Relaxed structures from a DFT study of an O vacancy in amorphous Ga-Zn oxide (Ga:Zn = 1:2)

They can include metastable forms and reference structures, such as a clean host or a free molecule. Learned potentials proposed many of the starting structures, and made any amorphous part.

A periodic cell (Ga24O83Zn48, charge +2), relaxed in r2SCAN:
155
Lattice="12.6194 0 0 0 12.6194 0 0 0 12.6194" pbc="T T T"
Ga 10.038 0.401 0.047
O 8.516 12.032 0.062
O 3.14 0.067 0.169
Zn 11.951 10.244 0.232
O 3.175 3.243 0.257
Zn 1.99 1.699 0.366
Zn 3.477 7.663 0.377
O 1.637 8.553 0.414
Ga 2.494 10.9 0.397
O 6.687 9.467 0.451
O 11.831 3.749 0.994
O 2.268 6.042 1.021
Zn 7.579 7.745 0.994
O 9.424 8.542 1.039
Zn 8.403 10.357 0.969
Zn 4.747 0.603 1.239
Ga 6.079 3.792 1.451
O 11.722 7.038 1.486
Ga 5.184 9.818 1.462
O 10.347 1.23 1.624
Ga 3.181 4.578 1.556
Ga 1.012 7.242 1.574
O 4.94 5.187 1.78
O 0.825 1.402 1.884
O 11.837 9.79 2.032
Ga 11.863 2.265 2.063
Zn 11.284 5.214 2.107
O 5.49 2.152 2.17
O 4.418 8.276 2.172
O 2.092 10.94 2.187
O 5.32 11.506 2.263
Ga 10.694 8.444 2.421
O 7.528 3.888 2.592
O 7.305 7.009 2.777
O 8.148 10.429 2.899
Zn 1.552 0.04 2.979
Zn 0.833 9.778 3.04
O 2.931 3.735 3.139
Zn 5.303 6.61 3.073
Zn 6.999 11.918 3.304
Ga 9.918 0.98 3.422
O 9.813 5.425 3.433
O 1.451 7.643 3.376
Zn 7.023 2.291 3.546
Ga 7.993 5.407 3.518
Zn 4.161 2.394 3.621
O 3.36 0.654 3.718
O 8.133 0.806 3.703
O 11.081 2.432 3.765
O 12.552 5.17 3.753
Zn 8.011 8.592 3.752
Zn 3.362 8.374 3.929
Zn 4.099 11.495 3.872
O 10.797 12.131 3.984
O 10.006 8.691 4.103
Zn 1.453 4.074 4.206
Zn 9.617 10.715 4.216
Zn 10.882 4.225 4.507
Ga 0.655 6.62 4.783
O 4.392 6.968 4.825
O 0.345 9.609 4.85
O 3.289 10.076 4.821
O 6.806 5.402 4.949
O 6.519 8.854 4.893
O 1.125 12.207 4.884
O 5.702 2.263 5.043
O 5.858 11.844 5.072
Zn 2.293 1.026 5.423
Zn 11.874 12.296 5.544
O 1.497 2.744 5.597
Ga 1.694 10.516 5.627
O 1.877 5.522 5.728
Zn 6.174 7.131 5.732
Zn 11.38 9.015 5.73
Ga 6.74 10.367 5.839
O 11.973 7.196 5.948
O 8.53 10.779 5.851
Zn 6.065 3.951 6.047
Ga 5.417 0.736 6.069
O 11.03 4.028 6.402
Zn 3.307 6.705 6.466
O 3.682 0.733 6.743
Zn 12.483 2.703 6.675
O 11.12 10.731 6.703
Zn 2.532 3.903 6.811
O 11.753 1.011 6.861
O 2.09 8.209 6.946
Zn 11.23 5.866 7.07
O 4.411 3.655 7.237
Zn 9.403 3.596 7.331
O 7.511 4.041 7.38
O 7.217 7.224 7.41
O 1.621 10.942 7.408
Ga 9.415 10.709 7.468
O 6.491 10.13 7.623
O 6.087 0.705 7.829
Ga 0.732 7.777 8.14
Zn 2.908 12.151 8.146
Ga 7.769 5.672 8.199
O 4.144 6.446 8.185
Zn 12.476 10.862 8.21
O 1.137 3.189 8.279
O 9.667 5.531 8.302
Zn 2.935 9.356 8.251
Zn 10.834 0.625 8.447
Zn 4.372 2.004 8.376
O 0.017 6.101 8.448
Zn 7.883 0.882 8.458
Ga 7.334 8.734 8.48
O 12.051 8.992 8.501
O 9.522 2.163 8.588
O 9.115 9.221 8.561
O 9.224 12.146 8.565
Zn 4.995 4.839 8.739
Zn 5.638 11.461 8.671
O 3.895 10.728 9.006
Ga 0.754 4.677 9.338
Zn 1.271 1.607 9.42
O 12.551 12.533 9.352
O 3.123 0.928 9.528
O 1.876 8.226 9.643
O 6.659 5.562 9.72
Zn 10.604 8.593 9.708
Zn 3.176 6.807 9.832
O 4.793 3.244 10.001
Ga 10.442 5.361 10.014
O 6.434 8.597 10.068
O 2.292 5.079 10.176
O 7.514 1.64 10.384
Ga 9.17 2.478 10.363
O 11.897 4.284 10.359
O 5.834 11.611 10.575
O 10.083 6.966 10.718
O 9.229 4.218 10.821
Ga 6.048 6.983 10.832
Zn 4.114 0.038 11.007
Ga 6.024 2.515 11.149
Zn 3.294 3.87 11.14
Zn 0.991 8.917 11.169
Ga 0.181 12.435 11.184
Zn 5.56 9.843 11.258
O 0.746 1.623 11.389
O 10.406 1.698 11.413
O 4.319 7.017 11.384
O 11.672 9.006 11.411
Zn 7.785 5.034 11.594
Zn 7.117 12.575 11.576
O 1.209 10.942 11.678
Zn 11.871 3.002 11.817
O 5.504 1.056 12.097
O 7.15 6.621 12.23
O 11.434 11.954 12.265
O 6.643 3.698 12.357
Zn 10.681 7.637 12.377
O 4.052 9.954 12.579

A periodic cell (Ga24O83Zn48, charge +2), relaxed in HSE06:
155
Lattice="12.6194 0 0 0 12.6194 0 0 0 12.6194" pbc="T T T"
Ga 10.031 0.399 0.044
O 8.512 12.032 0.056
O 3.143 0.076 0.16
Zn 11.962 10.263 0.224
O 3.163 3.249 0.264
Zn 1.981 1.702 0.365
Zn 3.47 7.645 0.386
O 1.638 8.533 0.42
Ga 2.499 10.92 0.4
O 6.677 9.463 0.459
O 11.81 3.74 0.997
O 2.264 6.035 1.045
Zn 7.579 7.737 0.985
O 9.422 8.54 1.036
Zn 8.394 10.354 0.964
Zn 4.761 0.594 1.224
Ga 6.071 3.791 1.453
O 11.721 7.037 1.492
Ga 5.173 9.816 1.461
O 10.361 1.203 1.624
Ga 3.179 4.572 1.566
Ga 1.008 7.235 1.581
O 4.937 5.182 1.783
O 0.824 1.414 1.891
O 11.835 9.787 2.017
Ga 11.857 2.259 2.061
Zn 11.282 5.213 2.112
O 5.491 2.149 2.161
O 4.417 8.279 2.172
O 2.075 10.951 2.178
O 5.319 11.499 2.262
Ga 10.694 8.45 2.408
O 7.519 3.891 2.585
O 7.309 7.006 2.771
O 8.151 10.428 2.894
Zn 1.556 0.048 2.981
Zn 0.822 9.782 3.033
Zn 5.304 6.61 3.077
O 2.947 3.741 3.152
Zn 7.002 11.909 3.307
Ga 9.917 0.974 3.416
O 9.805 5.402 3.433
O 1.437 7.641 3.378
Zn 7.025 2.287 3.532
Ga 7.992 5.404 3.51
Zn 4.169 2.386 3.612
O 3.36 0.656 3.729
O 8.135 0.807 3.683
Zn 8.018 8.592 3.74
O 11.067 2.427 3.752
O 12.558 5.155 3.752
Zn 3.36 8.372 3.929
Zn 4.109 11.502 3.879
O 10.784 12.135 3.998
O 10.012 8.694 4.088
Zn 1.47 4.074 4.22
Zn 9.613 10.712 4.217
Zn 10.888 4.215 4.507
Ga 0.649 6.606 4.777
O 4.4 6.981 4.834
O 0.35 9.623 4.847
O 3.278 10.081 4.806
O 6.808 5.401 4.938
O 6.544 8.854 4.899
O 1.124 12.217 4.886
O 5.716 2.255 5.039
O 5.867 11.839 5.077
Zn 2.295 1.031 5.427
Zn 11.872 12.301 5.548
O 1.502 2.748 5.614
Ga 1.694 10.529 5.618
O 1.881 5.528 5.723
Zn 6.194 7.132 5.726
Zn 11.394 9.007 5.722
Ga 6.75 10.363 5.842
O 11.958 7.181 5.92
O 8.533 10.78 5.856
Zn 6.074 3.942 6.041
Ga 5.427 0.734 6.065
O 11.031 4.033 6.403
Zn 3.301 6.719 6.469
O 3.696 0.73 6.734
Zn 12.486 2.709 6.689
O 11.119 10.723 6.707
Zn 2.529 3.912 6.824
O 11.759 1.016 6.867
O 2.086 8.211 6.963
Zn 11.242 5.867 7.077
O 4.415 3.646 7.235
Zn 9.41 3.603 7.34
O 7.519 4.054 7.37
O 7.221 7.224 7.421
O 1.628 10.945 7.397
Ga 9.419 10.709 7.467
O 6.496 10.123 7.619
O 6.094 0.701 7.819
Zn 2.919 12.156 8.132
Ga 7.773 5.674 8.198
O 4.109 6.414 8.198
Ga 0.745 7.78 8.164
Zn 12.486 10.857 8.199
O 1.14 3.203 8.301
O 9.666 5.533 8.307
Zn 2.923 9.369 8.266
Zn 10.832 0.624 8.443
Zn 4.378 1.999 8.37
O 0.035 6.102 8.443
Zn 7.889 0.891 8.451
Ga 7.339 8.736 8.481
O 12.06 8.988 8.506
O 9.52 2.167 8.593
O 9.112 9.232 8.568
O 9.223 12.148 8.552
Zn 5.001 4.828 8.734
Zn 5.648 11.451 8.67
O 3.898 10.743 8.998
Zn 1.271 1.608 9.43
Ga 0.746 4.685 9.356
O 12.553 12.53 9.354
O 3.122 0.931 9.52
O 6.655 5.564 9.71
O 1.883 8.232 9.657
Zn 10.608 8.601 9.711
Zn 3.165 6.794 9.852
O 4.789 3.241 10.01
Ga 10.427 5.361 10.019
O 6.428 8.594 10.059
O 2.256 5.088 10.231
O 7.51 1.65 10.38
Ga 9.165 2.483 10.363
O 11.881 4.29 10.357
O 5.842 11.602 10.573
O 10.103 6.967 10.716
O 9.214 4.22 10.813
Ga 6.051 6.984 10.821
Zn 4.117 0.028 10.995
Ga 6.02 2.51 11.149
Zn 3.302 3.878 11.147
Zn 0.994 8.912 11.188
Ga 0.171 12.436 11.18
Zn 5.579 9.841 11.271
O 0.733 1.618 11.391
O 10.384 1.711 11.428
O 4.33 7.019 11.389
O 11.677 9.007 11.417
Zn 7.762 5.019 11.594
Zn 7.124 12.581 11.556
O 1.196 10.951 11.704
Zn 11.856 3.009 11.816
O 5.509 1.048 12.083
O 7.175 6.635 12.198
O 11.41 11.951 12.231
O 6.622 3.695 12.358
Zn 10.684 7.646 12.376
O 4.049 9.971 12.583

A periodic cell (Ga24O83Zn48, charge +2), relaxed in r2SCAN:
155
Lattice="12.6194 0 0 0 12.6194 0 0 0 12.6194" pbc="T T T"
O 8.562 12.1 0.011
O 3.359 0.286 0.121
Ga 10.02 0.549 0.18
O 3.383 3.358 0.208
Zn 2.161 1.894 0.322
Zn 11.813 10.397 0.294
Ga 2.692 11.209 0.379
Zn 3.403 7.439 0.521
O 1.567 8.325 0.728
O 6.84 9.389 0.654
Zn 5.144 0.528 1.038
O 11.824 3.761 0.984
Zn 7.783 7.725 0.968
O 9.541 8.682 0.995
Zn 8.377 10.498 1.052
O 2.348 5.904 1.214
Ga 5.209 9.717 1.305
Ga 6.195 3.717 1.517
O 11.665 7.028 1.558
O 0.92 1.283 1.684
Ga 3.319 4.46 1.69
O 10.392 1.29 1.833
Ga 0.947 6.822 1.899
Ga 12.004 2.215 1.98
O 5.048 5.095 1.956
O 5.509 2.09 2.066
O 11.962 9.904 2.136
Zn 11.239 5.142 2.199
O 4.413 8.237 2.167
O 2.307 11.037 2.167
O 5.241 11.395 2.175
Zn 1.208 9.504 2.345
Ga 10.761 8.559 2.376
O 7.623 3.835 2.657
O 7.404 6.942 2.785
Zn 1.599 0.101 2.973
O 7.877 0.625 3.023
O 8.205 10.405 3.039
Zn 5.391 6.634 3.079
O 2.894 3.557 3.187
O 0.368 5.419 3.296
Zn 6.815 11.737 3.315
Ga 9.611 0.887 3.491
Zn 4.262 2.279 3.539
O 1.422 7.838 3.548
O 9.893 5.327 3.583
Ga 8.056 5.355 3.582
O 12.019 2.692 3.731
Zn 7.975 8.573 3.662
Zn 3.929 11.371 3.686
O 3.398 0.593 3.784
Zn 7.264 2.268 3.757
Zn 1.13 3.577 3.874
Zn 3.411 8.345 3.982
O 10.03 8.672 4.07
O 10.547 12.136 4.2
Zn 10.541 3.728 4.42
Zn 9.391 10.716 4.587
O 9.213 2.248 4.765
Ga 0.837 6.448 4.75
O 3.068 10.048 4.792
O 4.456 6.987 4.875
O 1.141 12.217 4.859
O 5.743 2.21 5.017
O 6.915 5.359 5.045
O 6.671 8.811 5.008
O 5.897 11.729 5.141
Zn 11.4 8.816 5.339
Zn 2.374 1.018 5.438
Zn 11.921 12.366 5.453
O 1.629 2.743 5.586
Ga 1.599 10.577 5.721
Zn 6.257 7.081 5.785
O 1.925 5.642 5.938
O 12.064 7.092 5.906
Ga 5.394 0.674 6.019
Zn 6.073 3.913 6.037
Ga 6.749 10.294 6.024
O 12.364 10.277 5.953
O 11.143 3.849 6.283
O 8.533 10.779 6.353
Zn 9.968 2.229 6.565
Zn 3.394 6.823 6.566
O 3.696 0.584 6.743
Zn 0.071 2.722 6.711
Zn 2.625 3.99 6.67
O 11.623 1.095 6.771
Zn 11.043 5.592 6.937
O 1.984 8.23 6.984
O 4.435 3.704 7.209
O 7.087 7.08 7.537
O 7.256 3.888 7.631
Ga 0.386 7.532 7.555
O 1.749 10.973 7.584
O 6.171 9.953 7.72
O 6.061 0.903 7.762
Zn 12.359 10.71 8.031
Zn 7.517 2.049 8.242
O 9.648 5.758 8.243
Ga 8.942 10.795 8.223
Zn 4.351 2.118 8.346
O 1.255 3.27 8.259
Ga 7.824 5.534 8.269
O 4.082 6.42 8.291
Zn 3.07 12.163 8.288
O 12.469 5.987 8.355
O 9.578 1.912 8.475
Zn 2.23 9.362 8.519
O 10.636 11.342 8.459
Zn 11.072 0.573 8.599
Ga 7.063 8.574 8.635
O 12.273 8.841 8.604
Zn 5.106 4.852 8.735
Zn 6.017 11.678 8.692
O 8.854 9.069 8.909
Ga 0.761 4.707 9.314
O 7.817 11.79 9.313
O 0.16 0.149 9.454
O 3.129 1.105 9.464
Zn 1.322 1.784 9.509
O 4.348 11.311 9.624
Zn 10.662 8.613 9.733
O 6.678 5.584 9.815
Ga 10.507 5.429 9.873
Zn 3.142 6.871 9.885
O 4.804 3.322 10.085
O 5.973 8.516 10.146
O 7.567 1.903 10.244
Ga 9.311 2.529 10.223
O 11.86 4.205 10.23
O 2.602 8.732 10.231
O 2.102 5.296 10.342
O 9.199 4.294 10.543
Zn 4.433 9.624 10.611
O 10.317 6.972 10.76
Zn 4.06 0.194 10.901
Ga 5.994 6.904 11.017
Zn 7.572 12.541 11.043
Ga 6.039 2.468 11.157
Zn 3.516 4.411 11.259
Ga 0.245 12.596 11.287
O 0.814 1.788 11.477
O 10.367 1.82 11.501
Zn 7.779 4.931 11.54
Zn 1.117 9.026 11.488
O 11.802 9.11 11.49
O 4.263 6.543 11.572
O 5.795 0.693 11.728
Zn 11.913 3.107 11.804
O 1.278 11.099 11.83
O 7.217 6.532 12.305
O 6.709 3.585 12.408
Zn 10.884 7.633 12.408
O 11.474 12.15 12.373
O 4.013 9.985 12.509

A periodic cell (Ga24O83Zn48, charge +2), relaxed in HSE06:
155
Lattice="12.6194 0 0 0 12.6194 0 0 0 12.6194" pbc="T T T"
O 8.573 12.097 0.011
O 3.355 0.289 0.109
Ga 10.023 0.551 0.183
O 3.363 3.371 0.219
Zn 2.153 1.896 0.326
Zn 11.832 10.408 0.272
Ga 2.69 11.217 0.373
Zn 3.405 7.427 0.531
O 1.571 8.32 0.726
O 6.833 9.39 0.659
Zn 5.142 0.528 1.027
O 11.802 3.762 0.985
Zn 7.774 7.726 0.966
O 9.541 8.679 0.998
Zn 8.374 10.491 1.05
O 2.346 5.908 1.229
Ga 5.204 9.722 1.3
Ga 6.181 3.718 1.519
O 11.671 7.039 1.563
O 0.912 1.305 1.697
Ga 3.311 4.463 1.701
O 10.39 1.29 1.834
Ga 0.947 6.828 1.904
Ga 11.992 2.227 1.984
O 5.04 5.095 1.963
O 5.498 2.092 2.057
O 11.967 9.908 2.115
Zn 11.243 5.155 2.201
O 4.414 8.248 2.166
O 2.299 11.046 2.156
O 5.239 11.393 2.174
Zn 1.208 9.503 2.33
Ga 10.768 8.572 2.366
O 7.604 3.84 2.657
O 7.405 6.944 2.787
Zn 1.591 0.107 2.967
O 7.871 0.624 3.02
O 8.202 10.406 3.041
Zn 5.39 6.639 3.082
O 2.896 3.561 3.195
O 0.371 5.43 3.297
Zn 6.812 11.733 3.322
Ga 9.599 0.89 3.484
Zn 4.261 2.276 3.534
O 1.424 7.84 3.547
O 9.88 5.312 3.573
Ga 8.049 5.354 3.577
Zn 7.261 2.265 3.75
O 12.015 2.716 3.724
Zn 7.991 8.572 3.665
Zn 3.904 11.376 3.66
O 3.388 0.597 3.783
Zn 1.132 3.583 3.885
Zn 3.414 8.349 3.989
O 10.049 8.689 4.061
O 10.534 12.148 4.198
Zn 10.528 3.725 4.429
Zn 9.392 10.719 4.583
Ga 0.848 6.45 4.747
O 9.208 2.239 4.764
O 3.049 10.058 4.78
O 4.473 7.006 4.882
O 1.135 12.23 4.858
O 5.746 2.203 5.016
O 6.922 5.355 5.045
O 6.709 8.81 5.026
O 5.924 11.73 5.156
Zn 11.414 8.793 5.34
Zn 2.382 1.019 5.44
Zn 11.916 12.383 5.435
O 1.62 2.735 5.596
Ga 1.595 10.601 5.715
Zn 6.284 7.082 5.787
O 1.944 5.637 5.913
O 12.075 7.079 5.903
O 12.37 10.272 5.934
Ga 5.402 0.67 6.019
Zn 6.069 3.907 6.037
Ga 6.77 10.295 6.029
O 11.131 3.846 6.287
O 8.546 10.78 6.361
Zn 9.975 2.222 6.566
Zn 3.402 6.811 6.569
O 3.706 0.568 6.733
Zn 0.064 2.725 6.719
Zn 2.611 3.985 6.677
O 11.622 1.093 6.772
Zn 11.043 5.58 6.96
O 1.989 8.203 6.994
O 4.426 3.694 7.206
Ga 0.391 7.517 7.549
O 7.238 3.895 7.642
O 7.098 7.08 7.551
O 1.747 10.967 7.578
O 6.185 9.952 7.718
O 6.063 0.904 7.759
Zn 12.338 10.671 7.994
Ga 8.943 10.796 8.23
Zn 4.356 2.11 8.342
Zn 7.512 2.056 8.255
O 1.24 3.275 8.272
Ga 7.821 5.534 8.277
O 9.644 5.738 8.263
O 12.485 5.974 8.341
O 4.094 6.408 8.293
Zn 3.073 12.159 8.28
O 9.569 1.909 8.48
Zn 2.245 9.355 8.498
O 10.637 11.334 8.458
Zn 11.073 0.562 8.594
Ga 7.067 8.576 8.639
O 12.256 8.818 8.58
Zn 5.111 4.837 8.734
Zn 6.024 11.675 8.684
O 8.851 9.074 8.913
Ga 0.757 4.71 9.326
O 7.816 11.781 9.322
O 0.154 0.172 9.466
O 3.128 1.102 9.453
Zn 1.327 1.785 9.517
O 4.352 11.31 9.616
Zn 10.66 8.604 9.733
O 6.683 5.582 9.819
Ga 10.491 5.422 9.897
Zn 3.153 6.865 9.885
O 4.805 3.316 10.093
O 5.975 8.512 10.142
Ga 9.311 2.522 10.226
O 11.86 4.226 10.246
O 2.605 8.73 10.215
O 7.568 1.905 10.252
O 2.106 5.295 10.339
O 9.203 4.281 10.571
Zn 4.433 9.624 10.608
O 10.326 6.97 10.766
Zn 4.061 0.192 10.89
Ga 6 6.903 11.011
Zn 7.575 12.537 11.051
Ga 6.041 2.466 11.159
Zn 3.517 4.412 11.268
Ga 0.24 12.609 11.288
O 0.811 1.794 11.484
O 10.361 1.816 11.502
Zn 7.769 4.923 11.548
Zn 1.129 9.023 11.486
O 11.813 9.106 11.484
O 4.274 6.548 11.572
O 5.792 0.696 11.721
Zn 11.903 3.109 11.807
O 1.267 11.107 11.841
O 7.232 6.544 12.286
O 6.691 3.587 12.412
Zn 10.887 7.647 12.409
O 11.476 12.162 12.373
O 4.014 10.002 12.506
